Simulation summary

intermetallic TiAlCu3 (R3m) by GAM (remark: doubtful: it includes the strain energy of another functional's geometry) -> formation energy -0.06 eV/atom